low-density amorphous InGaZnO₄ (5.53 g/cm³), In atom (bonded to 4 O and 1 H; to 6 O without the defect; 1.82 Å from the defect) at an O vacancy holding one H (charge +1; as H on metal; the missing O was bonded to 3 In and 1 Zn; nearest metals In at 1.8 Å, In at 2.5 Å, In at 2.8 Å, In at 2.9 Å and Zn at 3.0 Å) by HSE06 on r²SCAN geometries (remark: such values missed their lab check, which had only other elements; a learned potential made the glass) => quadrupole coupling C_Q of ¹¹⁵In 218 MHz